Simulation summary

* amorphous SiO<sub>2</sub> surface with an OH density of 4.1 nm⁻², reaction O-H* + WCl5 → O-WCl4* + HCl at a full inhibitor layer of (dimethylamino)trimethylsilane (bound by SiMe3(NMe2) + H* → SiC3H9* + C2H7N; 2.8 per nm²), less one molecule per cell,, 1.45 nm² periodic slab, gas held at 10 Pa: transition-state theory on rev-vdW-DF2//r²SCAN+rVV10 (remark: not checked against measurements; from a constrained structure, not a true saddle; one patch of a glass that a learned potential made; the slab has a lower form; with estimated vibrations) Arrhenius activation energy for reaction from the adsorbed state (400 °C) 0.75 eV, common logarithm of the forward reaction rate coefficient (per second, from the adsorbed state) at 400 °C 7.6, common logarithm of the rate coefficient for the reverse process (per second) at 400 °C 10.2, log10 of the probability of reaction per gas-surface collision at 400 °C -5.3
* amorphous HfO<sub>2</sub> surface with an OH density of 6.7 nm⁻², reaction Ru(chd)(CO)3 → Ru(chd)(CO)2* + CO (Ru(chd)(CO)3 = tricarbonyl(1,3-cyclohexadiene)ruthenium), 1.19 nm² periodic slab, gas held at 10 Pa: transition-state theory on ωB97M-V//r²SCAN+rVV10 (remark: r2SCAN+rVV10 missed its lab check on sticking probabilities; one patch of a glass that a learned potential made) Arrhenius activation energy for reaction from the adsorbed state (250 °C) 1.51 eV, common logarithm of the forward reaction rate coefficient (per second, from the adsorbed state) at 250 °C -1.7, common logarithm of the rate coefficient for the reverse process (per second) at 250 °C 9.0, log10 of the probability of reaction per gas-surface collision at 250 °C -9.8
* β-phase Si<sub>3</sub>N<sub>4</sub>(0001) covered by 6.0 OH and 6.0 NH per nm², reaction O-H* + MoO2Br2 → O-MoO2Br* + HBr, 1.50 nm² periodic slab, gas held at 10 Pa: transition-state theory on rev-vdW-DF2//r²SCAN+rVV10 (remark: this method missed its lab check on sticking probabilities; the slab has a lower form) Arrhenius activation energy for reaction from the adsorbed state (250 °C) 0.87 eV, common logarithm of the forward reaction rate coefficient (per second, from the adsorbed state) at 250 °C 5.2, common logarithm of the rate coefficient for the reverse process (per second) at 250 °C 9.3, log10 of the probability of reaction per gas-surface collision at 250 °C -7.4
* clean TiN(100) surface, reaction [C6H5N]H* + Hf(NMe2)4 → [C6H5N]Hf(NMe2)3* + HNMe2 (Hf(NMe2)4 = tetrakis(dimethylamido)hafnium) at a full inhibitor layer of aniline (bound by aniline → C6H6N* + ½ H2; 4.5 per nm²), less one molecule per cell,, 1.78 nm² periodic slab, gas held at 10 Pa: transition-state theory on r²SCAN+rVV10 (remark: not checked against measurements; from a constrained structure, not a true saddle; with estimated vibrations) Arrhenius activation energy for reaction from the adsorbed state (250 °C) 1.28 eV, log10(A / s⁻¹) for the reaction from the adsorbed state at 250 °C 7.8, common logarithm of the forward reaction rate coefficient (per second, from the adsorbed state) at 250 °C -4.6, common logarithm of the rate coefficient for the reverse process (per second) at 250 °C 12.1, log10 of the probability of reaction per gas-surface collision at 250 °C -18.1
* amorphous Al<sub>2</sub>O<sub>3</sub> surface with an OH density of 7.2 nm⁻², reaction Mo(CO)6 → Mo(CO)5* + CO at a full inhibitor layer of butyl(dimethylamino)dimethylsilane (bound by SiMe2(nBu)(NMe2) + H* → SiC6H15* + C2H7N; 2.7 per nm²), 1.11 nm² periodic slab, gas held at 10 Pa: transition-state theory on r²SCAN+rVV10 (remark: not checked against measurements; from a constrained structure, not a true saddle; one patch of a glass that a learned potential made; the slab has a lower form; with estimated vibrations) Arrhenius activation energy for reaction from the adsorbed state (250 °C) 5.76 eV, log10(A / s⁻¹) for the reaction from the adsorbed state at 250 °C 12.3, common logarithm of the forward reaction rate coefficient (per second, from the adsorbed state) at 250 °C -43.3, log10 of the probability of reaction per gas-surface collision at 250 °C -56.1
* bare copper(111), reaction Hf(NMe2)4 → C8H23HfN4* + H* (by C-H scission; Hf(NMe2)4 = tetrakis(dimethylamido)hafnium) at a full inhibitor layer of hexafluoroacetylacetone (enol) (bound by Hhfac → C5HO2F6* + ½ H2; 2.7 per nm²), less one molecule per cell,, 1.48 nm² periodic slab, gas held at 10 Pa: transition-state theory on r²SCAN+rVV10 (remark: not checked against measurements; an unconfirmed saddle; the inhibitors move aside, over an unknown barrier; with estimated vibrations) Arrhenius activation energy for reaction from the adsorbed state (250 °C) 0.51 eV, log10(A / s⁻¹) for the reaction from the adsorbed state at 250 °C 9.9, common logarithm of the forward reaction rate coefficient (per second, from the adsorbed state) at 250 °C 5.0, log10 of the probability of reaction per gas-surface collision at 250 °C -4.0
* bare tungsten(110), reaction AlMe3 → C3H8Al* + H* (by C-H scission; AlMe3 = trimethylaluminium) at a full inhibitor layer of butanethiol (bound by BuSH → C4H9* + S* + ½ H2; 2.7 per nm²), 1.48 nm² periodic slab, gas held at 10 Pa: transition-state theory on r²SCAN+rVV10 (remark: not checked against measurements; the inhibitors move aside, over an unknown barrier; with estimated vibrations) Arrhenius activation energy for reaction from the adsorbed state (250 °C) 1.26 eV, log10(A / s⁻¹) for the reaction from the adsorbed state at 250 °C 13.1, common logarithm of the forward reaction rate coefficient (per second, from the adsorbed state) at 250 °C 0.9, common logarithm of the rate coefficient for the reverse process (per second) at 250 °C -3.2, log10 of the probability of reaction per gas-surface collision at 250 °C -9.0
* bare ruthenium(0001), reaction [C4H10O3P]H* + Hf(MeCp)2Me(OMe) → [C4H10O3P]Hf(MeCp)2(OMe)* + CH4 (Hf(MeCp)2Me(OMe) = methoxo(methyl)bis(methylcyclopentadienyl)hafnium) at a full inhibitor layer of butylphosphonic acid (bound by BuPO3H2 → PC4H10O3* + ½ H2; 5.7 per nm²), 1.57 nm² periodic slab, gas held at 10 Pa: transition-state theory on optB88-vdW//r²SCAN+rVV10 (remark: not checked against measurements; from a constrained structure, not a true saddle; its electronic state is in doubt; the reference layer relaxed to a lower form; with estimated vibrations) Arrhenius activation energy for reaction from the adsorbed state (250 °C) 6.37 eV, common logarithm of the forward reaction rate coefficient (per second, from the adsorbed state) at 250 °C -50.9, log10 of the probability of reaction per gas-surface collision at 250 °C -62.0
* a-WO<sub>3</sub> with 4.1 OH/nm² (W native oxide model), reaction OH* + EtOH → OEt* + H2O (EtOH = ethanol), 1.46 nm² periodic slab, gas held at 10 Pa: transition-state theory on r²SCAN+rVV10 (remark: this method missed its lab check on sticking probabilities; one patch of a glass that a learned potential made) Arrhenius activation energy for reaction from the adsorbed state (250 °C) 1.33 eV, log10(A / s⁻¹) for the reaction from the adsorbed state at 250 °C 13.1, common logarithm of the forward reaction rate coefficient (per second, from the adsorbed state) at 250 °C 0.2, common logarithm of the rate coefficient for the reverse process (per second) at 250 °C 9.0, log10 of the probability of reaction per gas-surface collision at 250 °C -9.0